Computed values

Compound & Space group & Case & Theory & Remark & Result \\
\hline
magnesium oxide MgO & Fm-3m, No. 225 & substitutional germanium impurity at the magnesium site (Ge_Mg), q = +2, without phonon-carrier scattering & r²SCAN + T-matrix and Boltzmann transport & this method missed its lab check on dopants that give free carriers; the defect's scattering is probably a little low & phononic thermal conductivity at 300 K with 1 × 10¹⁷ defects per cubic centimeter 53.8 W/m-K; lattice thermal conductivity at 300 K for a defect concentration of 1 × 10¹⁸ cm⁻³ 53.6 W/m-K; κ_L at 300 K with 1 × 10¹⁹ defects/cm³ 52.1 W/m-K; κ_ph (T = 300 K, N_def = 1 × 10²⁰ cm⁻³) 42.3 W/m-K; lattice thermal conductivity at 300 K for a defect concentration of 1 × 10²¹ cm⁻³ 22.0 W/m-K \\
B3 AlSb & - & substitutional copper impurity at the aluminum site (Cu_Al), -2 charge state, 1 × 10²⁰ defects per cm³, excluding phonon scattering by free carriers & HSE06 (partly with r²SCAN force constants) + T-matrix and Boltzmann transport & the same calculation in r2SCAN missed its lab check on dopants that give free carriers; the defect's scattering is probably a little low & κ_lat at 300 K with the defect modeled as a pure force-constant perturbation 43.7 W/m-K \\
3C-SiC & F-43m, No. 216 & substitutional indium impurity at the silicon site (In_Si), -1 charge state, 1 × 10²⁰ defects per cm³, excluding phonon scattering by free carriers & r²SCAN + T-matrix and Boltzmann transport & this method missed its lab check on dopants that give free carriers; the defect's scattering is probably a little low; may not be converged in the phonon mesh & κ_lat at 300 K with the defect modeled as a pure force-constant perturbation 357 W/m-K \\
cubic GaP & - & hydrogen at an interstitial site (H_i), +1 charge state, 1 × 10²⁰ defects per cm³, excluding phonon scattering by free carriers & HSE06 (partly with r²SCAN force constants) + T-matrix and Boltzmann transport & the same calculation in r2SCAN missed its lab check on dopants that give free carriers; the defect's scattering is probably a little low; rough, as an atom is too loosely held to be harmonic & phonon thermal conductivity k_ph at 300 K for a Casimir length of 20 nm 6.57 W/m-K; phonon thermal conductivity k_ph at 300 K for a Casimir length of 100 nm 13.5 W/m-K; phonon thermal conductivity k_ph at 300 K for a Casimir length of 1000 nm 22.3 W/m-K \\
diamond-cubic Ge & Fd-3m & - & PBEsol (partly with r²SCAN force constants) + Boltzmann transport (3- and 4-phonon scattering) & the host's gap nearly or wholly closes in this functional; only informally compared with measurements & κ_ph at 300 K for monoisotopic material 55.5 W/m-K \\
wurtzite AlN & P63mc & Ba on Al's site, charge -1, no free-carrier scattering, 1e20 defects/cm³, averaged over directions & HSE06 (partly with r²SCAN force constants) + T-matrix and Boltzmann transport & the same calculation in r2SCAN missed its lab check on dopants that give free carriers; the defect's scattering is probably a little low; from a small supercell, whose images affect the defect strongly & κ_lat at 300 K with the defect modeled as a pure force-constant perturbation 131 W/m-K \\
beta-Ga2O3 & C2/m & Se on O's site, threefold (two octahedral Ga neighbors) O site, neutral, 1e20 defects/cm³, averaged over directions & r²SCAN + T-matrix and Boltzmann transport & this method missed its lab check & phonon thermal conductivity at 300 K with the defect's mass mismatch but unchanged force constants 17.4 W/m-K; κ_lat at 300 K with the defect modeled as a pure force-constant perturbation 16.8 W/m-K \\
monoclinic HfO2 & P2_1/c, No. 14 & substitutional yttrium impurity at the hafnium site (Y_Hf), defects of charge -1 at 1×10²⁰ cm⁻³, no scattering by free electrons or holes, mean over crystal directions & r²SCAN + T-matrix and Boltzmann transport & this method missed its lab check on dopants that give free carriers; the defect's scattering is probably a little low; the host's anharmonic force constants fit less well than usual & κ_lat at 300 K with the defect modeled as a pure force-constant perturbation 12.5 W/m-K \\